DFT results

Q: What does r²SCAN give for a free-standing (110) slab, 1.36 nm thick, of molybdenum disilicide (I4/mmm) (6 atomic layers, 300 K, current along [1-10]) (remark: not checked against measurements)?
A: The ballistic Landauer conductance per width is 5.28 G₀/nm, the Sharvin conductance per unit area is 0.301 ×10¹⁵ S/m², the specific ballistic conductance (G/A) divided by its bulk value is 2.67 and the relative conductivity σ/σ_bulk (constant-τ approximation, same τ for both) is 1.79.

Task: estimate the PBEsol on rescaled r2SCAN geometries result for a free-standing (110) slab, 0.63 nm thick, of ruthenium aluminide (Pm3̄m) (3 atomic layers, with 7.9 H atoms/nm² adsorbed in an ordered layer on the top face, 300 K, current along [001]) (remark: not checked against measurements; functionals differ widely on its moments).
Answer: ballistic Landauer conductance per width 8.52 G₀/nm, Sharvin conductance per unit area 1.05 ×10¹⁵ S/m², specific ballistic conductance (G/A) divided by its bulk value 0.816, relative conductivity σ/σ_bulk (constant-τ approximation, same τ for both) 0.553 and ballistic conductance relative to the clean film along the same crystal direction 0.964

Q: What does PBEsol on rescaled r2SCAN geometries give for a free-standing (111) slab, 3.1 nm thick, of copper (Fm3̄m) (15 atomic layers, with 9 F atoms/nm² adsorbed in an ordered layer on the top face, 300 K, current along [1-21]) (remark: not checked against measurements)?
A: The ballistic-limit G/W (chemical potential shift Δμ = -0.2 eV) is 39.0 G₀/nm, the ballistic-limit G/W (chemical potential shift Δμ = -0.1 eV) is 39.8 G₀/nm, the ballistic-limit G/W (chemical potential shift Δμ = +0.1 eV) is 38.6 G₀/nm and the ballistic-limit G/W (chemical potential shift Δμ = +0.2 eV) is 38.5 G₀/nm.

Q: What does RPBE on rescaled r2SCAN geometries give for a free-standing (110) slab, 0.75 nm thick, of cobalt disilicide (Fm3̄m) (4 atomic layers, with 5 N atoms/nm² adsorbed in an ordered layer on the top face, 300 K, current along [1-10]) (remark: not checked against measurements)?
A: The ballistic-limit G/W (chemical potential shift Δμ = -0.2 eV) is 5.20 G₀/nm, the ballistic-limit G/W (chemical potential shift Δμ = -0.1 eV) is 5.59 G₀/nm, the ballistic-limit G/W (chemical potential shift Δμ = +0.1 eV) is 5.92 G₀/nm and the ballistic-limit G/W (chemical potential shift Δμ = +0.2 eV) is 4.94 G₀/nm.

Q: What does RPBE on rescaled PBEsol geometries give for a free-standing (111) slab, 1.4 nm thick, of cobalt (Fm3̄m) (7 atomic layers, 300 K, current along [1-21]) (remark: not checked against measurements)?
A: The ballistic-limit G/W (chemical potential shift Δμ = -0.2 eV) is 20.9 G₀/nm, the ballistic-limit G/W (chemical potential shift Δμ = -0.1 eV) is 20.3 G₀/nm, the ballistic-limit G/W (chemical potential shift Δμ = +0.1 eV) is 22.5 G₀/nm and the ballistic-limit G/W (chemical potential shift Δμ = +0.2 eV) is 23.7 G₀/nm.

Q: What does r²SCAN give for a free-standing (0001) slab, 1.11 nm thick, of molybdenum phosphide (P6̄m2) (7 atomic layers, both faces Mo-terminated, 300 K, current along [1-100]) (remark: not checked against measurements)?
A: The ballistic Landauer conductance per width is 8.30 G₀/nm, the Sharvin conductance per unit area is 0.578 ×10¹⁵ S/m², the specific ballistic conductance (G/A) divided by its bulk value is 0.974 and the relative conductivity σ/σ_bulk (constant-τ approximation, same τ for both) is 0.475.

Task: estimate the r²SCAN result for a free-standing (0001) slab, 1.07 nm thick, of ruthenium (P6₃/mmc) (5 atomic layers, with 7.9 F atoms/nm² adsorbed in an ordered layer on the top face, 300 K, current along [1-100]) (remark: not checked against measurements).
Answer: ballistic-limit G/W (chemical potential shift Δμ = -0.2 eV) 18.2 G₀/nm, ballistic-limit G/W (chemical potential shift Δμ = -0.1 eV) 20.0 G₀/nm, ballistic-limit G/W (chemical potential shift Δμ = +0.1 eV) 21.1 G₀/nm and ballistic-limit G/W (chemical potential shift Δμ = +0.2 eV) 21.2 G₀/nm

Task: estimate the r²SCAN result for a free-standing (111) slab, 3.03 nm thick, of IrAl (Pm3̄m) (35 atomic layers, both faces Al-terminated, 300 K, current along [10-1]) (remark: not checked against measurements).
Answer: ballistic Landauer conductance per width 11.9 G₀/nm, Sharvin conductance per unit area 0.305 ×10¹⁵ S/m², specific ballistic conductance (G/A) divided by its bulk value 0.995 and relative conductivity σ/σ_bulk (constant-τ approximation, same τ for both) 0.806

Task: estimate the RPBE on rescaled r2SCAN geometries result for a free-standing 0.91 nm thick (110) film of WSi2 (I4/mmm) (4 atomic layers, 300 K, current along [1-1-1]) (remark: not checked against measurements).
Answer: ballistic Landauer conductance per width 6.74 G₀/nm, Sharvin conductance per unit area 0.569 ×10¹⁵ S/m², specific ballistic conductance (G/A) divided by its bulk value 3.57 and relative conductivity σ/σ_bulk (constant-τ approximation, same τ for both) 1.90

Task: estimate the PBEsol + non-self-consistent spin-orbit coupling on rescaled r2SCAN geometries result for a free-standing (110) slab, 1.89 nm thick, of rhodium aluminide (Pm3̄m) (9 atomic layers, 300 K, current along [1-10]) (remark: not checked against measurements).
Answer: ballistic-limit G/W (chemical potential shift Δμ = -0.2 eV) 8.47 G₀/nm, ballistic-limit G/W (chemical potential shift Δμ = -0.1 eV) 7.74 G₀/nm, ballistic-limit G/W (chemical potential shift Δμ = +0.1 eV) 8.79 G₀/nm and ballistic-limit G/W (chemical potential shift Δμ = +0.2 eV) 10.4 G₀/nm

Q: What does PBEsol + non-self-consistent spin-orbit coupling on rescaled r2SCAN geometries give for a free-standing (001) slab, 1.77 nm thick, of niobium arsenide (I4₁md) (12 atomic layers, unlike faces with the top one Nb-terminated, with 8.3 O atoms/nm² adsorbed in an ordered layer on the top face, 300 K, current along the less conductive in-plane <100> axis) (remark: not checked against measurements)?
A: The ballistic Landauer conductance per width is 5.36 G₀/nm, the Sharvin conductance per unit area is 0.237 ×10¹⁵ S/m², the specific ballistic conductance (G/A) divided by its bulk value is 5.11 and the relative conductivity σ/σ_bulk (constant-τ approximation, same τ for both) is 4.62.

Task: estimate the r²SCAN result for a free-standing (110) slab, 0.81 nm thick, of nickel monoaluminide (Pm3̄m) (4 atomic layers, 300 K, current along [001]) (remark: not checked against measurements).
Answer: ballistic Landauer conductance per width 10.7 G₀/nm, Sharvin conductance per unit area 1.02 ×10¹⁵ S/m², specific ballistic conductance (G/A) divided by its bulk value 1.04 and relative conductivity σ/σ_bulk (constant-τ approximation, same τ for both) 0.822

Task: estimate the PBEsol on rescaled r2SCAN geometries result for a free-standing (112̄0) slab, 0.44 nm thick, of tungsten carbide (P6̄m2) (3 atomic layers, 300 K, current along [1-100]) (remark: not checked against measurements; functionals differ widely on its moments).
Answer: ballistic-limit G/W (chemical potential shift Δμ = -0.2 eV) 4.70 G₀/nm, ballistic-limit G/W (chemical potential shift Δμ = -0.1 eV) 4.22 G₀/nm, ballistic-limit G/W (chemical potential shift Δμ = +0.1 eV) 2.64 G₀/nm and ballistic-limit G/W (chemical potential shift Δμ = +0.2 eV) 2.64 G₀/nm

Q: What does RPBE on rescaled r2SCAN geometries give for a free-standing (110) slab, 0.49 nm thick, of zirconium nitride (Fm3̄m) (3 atomic layers, 300 K, current along [001]) (remark: not checked against measurements)?
A: The ballistic-limit G/W (chemical potential shift Δμ = -0.2 eV) is 2.87 G₀/nm, the ballistic-limit G/W (chemical potential shift Δμ = -0.1 eV) is 3.22 G₀/nm, the ballistic-limit G/W (chemical potential shift Δμ = +0.1 eV) is 3.58 G₀/nm and the ballistic-limit G/W (chemical potential shift Δμ = +0.2 eV) is 3.76 G₀/nm.

Task: estimate the PBEsol on rescaled r2SCAN geometries result for a free-standing (111) slab, 0.67 nm thick, of iridium (Fm3̄m) (3 atomic layers, with 7.8 O atoms/nm² adsorbed in an ordered layer on the top face, 300 K, current along [1-21]) (remark: not checked against measurements; functionals differ widely on its moments).
Answer: ballistic Landauer conductance per width 13.5 G₀/nm, Sharvin conductance per unit area 1.58 ×10¹⁵ S/m², specific ballistic conductance (G/A) divided by its bulk value 0.779, relative conductivity σ/σ_bulk (constant-τ approximation, same τ for both) 0.488 and ballistic conductance relative to the clean film along the same crystal direction 0.759

Task: estimate the RPBE on rescaled r2SCAN geometries result for a free-standing (111) slab, 2.2 nm thick, of rhodium (Fm3̄m) (10 atomic layers, 300 K, current along [10-1]) (remark: not checked against measurements; functionals differ widely on its moments).
Answer: ballistic-limit G/W (chemical potential shift Δμ = -0.2 eV) 54.1 G₀/nm, ballistic-limit G/W (chemical potential shift Δμ = -0.1 eV) 53.8 G₀/nm, ballistic-limit G/W (chemical potential shift Δμ = +0.1 eV) 50.1 G₀/nm and ballistic-limit G/W (chemical potential shift Δμ = +0.2 eV) 51.6 G₀/nm